Simulation summary

formula	space group	functional	E_surf [J/m²]
TlIn₃Se₄ (100)	I422	r²SCAN+rVV10	0.32
Pd₄Cu₃Al₂ (107)	I4/mmm	PBEsol	1.73